Calculated properties

optB88-vdW//rev-vdW-DF2 predicts that the surface reaction Al(CH3)I2_ads → Al(CH3)I_ads + I_ads on single-crystal Mo(111) (remark: the same calculation in rev-vdW-DF2 missed its lab check) has an activation barrier from the adsorbed reactant of 0.05 eV and an energy of the transition state relative to the gas-phase reactant of -3.89 eV.
r2SCAN+rVV10//rev-vdW-DF2 gives the reaction CH3C(CH)C(CH2)(CH3)O* → CH3C(C)C(CH2)(CH3)O* + H* on Ru(0001) (remark: the same calculation in rev-vdW-DF2 missed its lab check) an activation barrier from the adsorbed reactant of 0.09 eV.
rev-vdW-DF2 predicts that SiFN(CH3)2* dissociation to SiN(CH3)2* + F* on the NiSi(111) surface exposing both Ni and Si (remark: this method missed its lab check; the surface itself rearranges) has an activation barrier from the adsorbed reactant of 0.95 eV.
optB88-vdW//rev-vdW-DF2 predicts that Al(CH3CH(CH2)CH3)F2(ad) dissociation to Al(CH3CH(CH2)CH3)F(ad) + F(ad) over Al3Ti(110) (Al termination) (remark: the same calculation in rev-vdW-DF2 missed its lab check) has an activation barrier from the adsorbed reactant of 0.63 eV and an energy of the transition state relative to the gas-phase reactant of -1.42 eV.
RPBE//rev-vdW-DF2 predicts that the formation of cyclo[CCHCHCHCHCH]* and H* from C6H6* on the (111) surface of Ni has an activation barrier from the adsorbed reactant of 1.38 eV and an energy of the transition state relative to the gas-phase reactant of 1.37 eV.
r2SCAN+rVV10//rev-vdW-DF2 gives the reaction Rh(cyclo[CH2CH2CHCHCH2CHCHCH])* → Rh* + cyclo[CH2CH2CHCHCH2CHCHCH]* on Rh(211) (remark: the same calculation in rev-vdW-DF2 missed its lab check; the barrier may be too low, as DFT didn't follow the whole path; DFT didn't follow the whole path; the slab's lower magnetic state isn't used) an activation barrier from the adsorbed reactant of 0.94 eV.
r2SCAN+rVV10//rev-vdW-DF2 gives CN* ⟶ C* + N* on NbSi2(10-12) with Si termination (remark: the same calculation in rev-vdW-DF2 missed its lab check; the surface itself rearranges; a much lower path may exist) an activation barrier from the adsorbed reactant of 1.54 eV.
RPBE//rev-vdW-DF2 gives the decomposition of adsorbed Al(acac)Cl to adsorbed Al(acac) and an adsorbed chlorine atom on the Al/Sc-terminated (111) surface of Al3Sc (acac: acetylacetonate) (remark: an earlier saddle may be higher) an activation barrier from the adsorbed reactant of 0.14 eV.
RPBE//rev-vdW-DF2 predicts that the reaction RhCl(CO)2* → RhCl(CO)* + CO* on Al/Rh-terminated RhAl(110) (remark: it probably has a faster way to split) has an activation barrier from the adsorbed reactant of 0.19 eV and an energy of the transition state relative to the gas-phase reactant of -1.68 eV.
RPBE//rev-vdW-DF2 gives the reaction CoH(tmeda)Cl* → Co(tmeda)Cl* + H* on Al/Co-terminated CoAl(110) (tmeda: tetramethylethylenediamine) (remark: the program warned about an electronic state) an activation barrier from the adsorbed reactant of 0.32 eV.
optB88-vdW//rev-vdW-DF2 gives the reaction Mo(NH2)Br3* → Mo(NH)Br3* + H* on Mo/N-terminated β-Mo2N(001) (remark: the same calculation in rev-vdW-DF2 missed its lab check) an activation barrier from the adsorbed reactant of 1.30 eV.
optB88-vdW//rev-vdW-DF2 gives Al(C2H5)F_ad → Al(C2H5)_ad + F_ad on Al-terminated γ-TiAl (110) (remark: the same calculation in rev-vdW-DF2 missed its lab check) an activation barrier from the adsorbed reactant of 0.41 eV.
optB88-vdW//rev-vdW-DF2 predicts that the reaction Cu(dmap)2* → Cu(CH3N(CH3)CH2CH(CH2)O)(dmap)* + H* on Al-terminated θ-CuAl2(001) precovered with 1.6 dmap per nm² (1.83 nm² cell, dmap: 1-dimethylamino-2-propoxide) (remark: the same calculation in rev-vdW-DF2 missed its lab check on clean surfaces' barriers; the layer rearranges into a higher form than its reference, and a lower one may exist; the surface itself rearranges; a lower path, on which other bonds change too, may exist) has an activation barrier from the adsorbed reactant of 2.49 eV.
r2SCAN+rVV10//rev-vdW-DF2 gives the surface reaction CH3CH2CH2CH_ads → CH3CH2CH2C_ads + H_ads on single-crystal Ir(211) (remark: the same calculation in rev-vdW-DF2 missed its lab check) an activation barrier from the adsorbed reactant of 0.25 eV.
rev-vdW-DF2 gives the splitting of SiH3SiHSiH3* into SiH3SiH* and SiH3* on the C54-TiSi2(111) surface with silicon as the outermost layer (remark: this method missed its lab check; the saddle has no imaginary mode on a rigid slab) an activation barrier from the adsorbed reactant of 0.22 eV.
optB88-vdW//rev-vdW-DF2 predicts that Al(CH3)2ClI(ads) → Al(CH3)ClI(ads) + CH3(ads) on Al3Ta(110) with Al termination (remark: the same calculation in rev-vdW-DF2 missed its lab check; the barrier may be too low, as DFT didn't follow the whole path) has an activation barrier from the adsorbed reactant of 0.99 eV.
rev-vdW-DF2 predicts that the bond scission of adsorbed CH2NCH that gives CH2N* and CH* on Si-terminated WSi2(112) with the tetragonal crystal structure (remark: this method missed its lab check; the barrier may be too low, as DFT didn't follow the whole path) has an activation barrier from the adsorbed reactant of 1.47 eV.
optB88-vdW//rev-vdW-DF2 gives the reaction Co(cyclo[CCHCHCHCH])(Cp)* → Co(Cp)* + cyclo[CCHCHCHCH]* on Co(0001) (remark: the same calculation in rev-vdW-DF2 missed its lab check; the saddle has no imaginary mode on a rigid slab) an activation barrier from the adsorbed reactant of 0.76 eV.
rev-vdW-DF2 predicts that CH2CHCH* dissociation to CHCHCH* + H* on the IrAl(110) surface exposing both Al and Ir (remark: this method missed its lab check) has an activation barrier from the adsorbed reactant of 0.36 eV.
optB88-vdW//rev-vdW-DF2 gives the reaction CHCHC* → CHCC* + H* on Sc/Si-terminated ScSi(010) (axes c < a < b) (remark: the same calculation in rev-vdW-DF2 missed its lab check) an activation barrier from the adsorbed reactant of 1.65 eV.
RPBE//rev-vdW-DF2 predicts that the reaction Mo(C6H6)* → Mo(cyclo[CCHCHCHCHCH])* + H* on Si-terminated tetragonal MoSi2(112) precovered with 9.7 Si per nm² (supercell area of 1.24 nm²) (remark: the surface itself rearranges; the layer rearranges into a lower form than its reference; the layer has a lower arrangement that the search missed; the barrier may be far too high, as the path may not begin at the reactant's lowest pose; counts from the reactant's rearranged layer; the top may be too high, as its layer is in a higher form than the reactant's; the barrier may be too low, as DFT didn't follow the whole path) has an activation barrier from the adsorbed reactant of 1.59 eV and a reverse activation barrier from the separately adsorbed products of 1.47 eV.
r2SCAN+rVV10//rev-vdW-DF2 predicts that splitting of chemisorbed CH3CHCH into adsorbed CH2CHCH and a hydrogen adatom on Si-terminated CoSi2(111) (remark: the same calculation in rev-vdW-DF2 missed its lab check) has an activation barrier from the adsorbed reactant of 1.35 eV.
r2SCAN+rVV10//rev-vdW-DF2 predicts that splitting of chemisorbed TaCl2 into adsorbed TaCl and a chlorine adatom on Si-terminated TaSi2(10-12) (remark: the same calculation in rev-vdW-DF2 missed its lab check) has an activation barrier from the adsorbed reactant of 0.20 eV.
rev-vdW-DF2 predicts that RuO(OH)(ads) → RuO(ads) + OH(ads) on RuAl(100) with Al termination (remark: this method missed its lab check) has an activation barrier from the adsorbed reactant of 0.55 eV.